First-principles data

[DFT-r2SCAN] LaPtPO (P4/nmm, tetragonal), on the lattice of LaPtAsO: average nearest-neighbor distance = 2.418 Å, average distance from the P site to its 4 nearest neighbors = 2.413 Å
[DFT-r2SCAN] Cs2BaF4 (I4/mmm, tetragonal), on the lattice of Cs2SrF4: average nearest-neighbor distance = 2.522 Å, average distance from the Ba site to its 6 nearest neighbors = 2.429 Å
[DFT-PBEsol] Sn3GeS4 (P2/c, monoclinic), on the lattice of Sn3GeSe4: average nearest-neighbor distance = 2.655 Å, average distance from the S site to its 6 nearest neighbors = 2.933 Å
[DFT-r2SCAN] CdSe (Fm-3m), +1.5% uniaxial strain along [001], other dimensions held: average nearest-neighbor distance = 2.846 Å, distance from cadmium to the closest atom in its first coordination shell = 2.846 Å, largest Cd–ligand distance in the first coordination shell = 2.888 Å
[DFT-r2SCAN] TaMo2 (P63/mmc, hexagonal): average nearest-neighbor distance = 2.716 Å, a = 5.260 Å, unit-cell parameter c = 8.502 Å, average distance from the Mo site to its 6 nearest neighbors = 2.632 Å
[DFT-r2SCAN] Sc2CrNi9 (P4/mmm), on the lattice of Sc2CrPt9: average nearest-neighbor distance = 2.751 Å, average distance from the Ni site to its 12 nearest neighbors = 2.800 Å
[DFT-PBEsol] lanthanum fluoride selenide (LaSeF) (P63/mmc, hexagonal), +2% biaxial strain in the (0001) plane, other dimensions held: average nearest-neighbor distance = 2.703 Å, distance from lanthanum to the closest atom in its first coordination shell = 2.459 Å, largest La–ligand distance in the first coordination shell = 2.459 Å
[DFT-r2SCAN] Lu4ZrAg5 (P4/mmm, tetragonal), on the lattice of Sc4ZrAg5: average nearest-neighbor distance = 2.955 Å, average distance from the Lu site to its 8 nearest neighbors = 2.966 Å
[DFT-PBEsol] Heusler NbCo2Al (Fm-3m), spins 120° spiral: average nearest-neighbor distance = 2.551 Å
[r²SCAN+D3(BJ)] WSn2S4Se2 (P3m1), on the lattice of WV2S4Se2: average nearest-neighbor distance = 2.496 Å, average distance from the Sn site to its 6 nearest neighbors = 2.488 Å
[DFT-r2SCAN] ZrMo3 (Fm-3m, cubic), on the lattice of TiMo3: average nearest-neighbor distance = 2.727 Å, average distance from the Zr site to its 8 nearest neighbors = 2.727 Å
[DFT-r2SCAN] PtAuAg2 (R-3m, rhombohedral), +2.4% uniaxial strain along [0001], other dimensions held: average nearest-neighbor distance = 2.841 Å, distance from silver to the closest atom in its first coordination shell = 2.841 Å, largest Ag–ligand distance in the first coordination shell = 2.996 Å
[DFT-r2SCAN] LiPtPd2 (P4/mmm), on the lattice of MgPtPd2: average nearest-neighbor distance = 2.772 Å, average distance from the Li site to its 12 nearest neighbors = 2.779 Å
[DFT-HSE06] SiGeO4 (I-4, tetragonal), +5.4% shear strain between [100] and [001]: average nearest-neighbor distance = 1.636 Å, distance from germanium to the closest atom in its first coordination shell = 1.728 Å, largest Ge–ligand distance in the first coordination shell = 1.730 Å
[DFT-r2SCAN] Sn5Pb2Si3 (Imm2, orthorhombic), +1% biaxial strain in the (001) plane, other dimensions held: average nearest-neighbor distance = 2.706 Å, distance from tin to the closest atom in its first coordination shell = 2.649 Å, largest Sn–ligand distance in the first coordination shell = 2.892 Å
[DFT-HSE06] Cd2Ga2O5 (R3m, rhombohedral), on the lattice of Cd2In2O5: average nearest-neighbor distance = 2.130 Å, mean distance between the Ga site and its first-shell neighbors = 2.146 Å
[DFT-r2SCAN] InGa2Sb3 (Imm2, orthorhombic), on the lattice of InAl2Sb3: average nearest-neighbor distance = 2.694 Å, average distance from the Ga site to its 4 nearest neighbors = 2.680 Å
[DFT-r2SCAN] NiCo2Cu2Al (Imm2), on the lattice of IrCo2Cu2Al: average nearest-neighbor distance = 2.415 Å, average distance from the Ni site to its 11 nearest neighbors = 2.575 Å
[DFT-r2SCAN] Mg2Ge2P3As (Pm, monoclinic), -3% uniaxial strain along [001], other dimensions held: average nearest-neighbor distance = 2.350 Å, distance from germanium to the closest atom in its first coordination shell = 2.214 Å, largest Ge–ligand distance in the first coordination shell = 2.559 Å
[DFT-PBEsol] SrMoFeP2 (I-4m2), spins up-up-down: average nearest-neighbor distance = 2.513 Å
[r²SCAN+D3(BJ)] Sn2Ta2SSe7 (P3m1), +1.6% biaxial strain in the (0001) plane, other dimensions held: average nearest-neighbor distance = 2.641 Å, distance from selenium to the closest atom in its first coordination shell = 2.636 Å, largest Se–ligand distance in the first coordination shell = 2.682 Å
[DFT-r2SCAN] Ag3AlGa2S6 (P31c, trigonal), +2.4% uniaxial strain along [11-20], other dimensions held: average nearest-neighbor distance = 2.428 Å, distance from silver to the closest atom in its first coordination shell = 2.428 Å, largest Ag–ligand distance in the first coordination shell = 2.836 Å
[DFT-HSE06] aluminium telluride (Al2Te3) (I41md, tetragonal), +3.6% uniaxial strain along [110], other dimensions held: average nearest-neighbor distance = 2.612 Å, distance from aluminum to the closest atom in its first coordination shell = 2.590 Å, largest Al–ligand distance in the first coordination shell = 2.696 Å
[DFT-r2SCAN] BaV3O8 (C2/m, monoclinic), on the lattice of CaV3O8: average nearest-neighbor distance = 1.776 Å, average distance from the Ba site to its 6 nearest neighbors = 2.573 Å